Within DFT-HSE06, C16H14N2O4Zn (space group P-1) is found to have a calculated band gap of 4.50 eV.
LiSmSn (space group P63mc) was studied in DFT-HSE06 (remark: 4f levels left out), where its calculated band gap equals 0.00 eV.
Within DFT-HSE06, CeEuV2O8 (space group I-4m2) is found to have a calculated band gap of 0.18 eV.
Within DFT-HSE06, the palladium platinum germanide PdPtGe (space group #189) is found to have a calculated band gap of 0.00 eV.
MgAl2TeS6 (space group C2/c) was studied in DFT-HSE06, where its calculated band gap equals 2.35 eV.
the sodium aluminum fluoride NaAlF₅ (space group #15) was studied in DFT-r2SCAN, where its calculated band gap equals 0.16 eV.
Within DFT-HSE06, the francium potassium fluoride Fr₄KF₅ (space group #87) is found to have a calculated band gap of 6.39 eV.
Within DFT-r2SCAN, the V-Ni-Pt compound VNiPt (space group #59) is found to have a calculated band gap of 0.00 eV.
Within DFT-r2SCAN, the Rh-Pt compound Rh₃Pt₅ (space group #65) is found to have a calculated band gap of 0.00 eV.
Within DFT-HSE06, the hafnium zirconium carbide HfZr₃C₄ (space group #221) is found to have a calculated band gap of 0.00 eV.
(NH₄)₂MnCl₆ (space group #87) was studied in r2SCAN+U+rVV10, where its calculated band gap equals 0.98 eV.
Within DFT-HSE06, La₃CoSiS₇ (space group #173) is found to have a calculated band gap of 1.60 eV.
Within DFT-HSE06, PbTe (space group Cm) is found to have a calculated band gap of 1.06 eV. In the lab, PbTe (phase not stated) shows a band gap of 0.31 eV (300 K, at L point).
the potassium gold protactinium telluride K₂Au₂PaTe₄ (space group #12) was studied in r2SCAN+rVV10, where its calculated band gap equals 0.73 eV.
SrEuCmNbO₆ (space group #2) was studied in DFT-r2SCAN, where its calculated band gap equals 0.31 eV.
Within DFT-HSE06, the potassium calcium thulium bromide KCaTmBr₆ (space group #163) (remark: 4f levels left out) is found to have a calculated band gap of 5.91 eV.